α-Al2O3 [R-3c], Si on Al's site next to Si on Al's site, charge -1, spin 1/2, about C3 symmetry, nucleus: O with 4 Al at 1.87 to 1.98 Å, 2.69 Å from the atom with the most spin, mean of 3 alike / r2SCAN on HSE06 geometries (remark: this charge is never the stable one) / quadrupolar coupling constant χ of oxygen-17 2.18 MHz / spin density integrated over the atom's Voronoi cell 0.064 electrons
monoclinic hafnium(IV) oxide, Si atom occupying a Hf lattice site adjacent to a Mg atom occupying a Hf lattice site (Si$_\text{Hf}$–Mg$_\text{Hf}$), charge -1, spin 1/2, about C1 symmetry, nucleus: O with 1 Si at 1.83 Å and 2 Hf at 2.10 to 2.11 Å, 2.47 Å from the atom with the most spin / r2SCAN on HSE06 geometries (remark: this charge is never the stable one) / quadrupolar coupling constant χ of oxygen-17 -2.74 MHz / spin density integrated over the atom's Voronoi cell 0.022 electrons